CaCu$_{2}$Si$_{2}$ in I4/mmm, #139
functional: PBEsol
DOS near E$_{F}$ (about ±0.2 eV): 0.303 states/eV per atom

GaAlAs$_{2}$ in P3m1, #156, +2% equibiaxial strain in (0001), other strain components zero
functional: GFN1-xTB (tight binding)
remark: without LO-TO splitting
highest-frequency Γ mode without LO–TO splitting: 305 cm⁻¹

Rb$_{3}$GdB$_{2}$O$_{6}$ in Pnnm, #58
functional: PBE+U
E$_{form}$: -2.77 eV atom⁻¹

In6Sb5Bi in P-4m2
functional: PBE
mean atomic volume: 37.1 Å³ per atom

In$_{5}$P$_{3}$As$_{2}$ in I$\bar{4}$m2, #119, -0.5% [100] uniaxial strain
functional: PBE
E$_{strain}$: 0.166 meV atom⁻¹
σ (uniaxial, tension positive): -0.380 GPa

Nb$_{2}$CN in P3m1, #156
functional: PBE
remark: doubtful
avg. Fermi velocity v$_{F}$: 3.228 10⁵ m/s

CaZnO$_{2}$ in C2/m, #12
functional: r²SCAN
remark: doubtful: it includes the strain energy of another functional's geometry
E$_{form}$: -2.36 eV atom⁻¹

KCoO2 in Cmme, +2% biaxial strain in the (001) plane
functional: LDA
total magnetic moment per atom: 0.00 μ_B/atom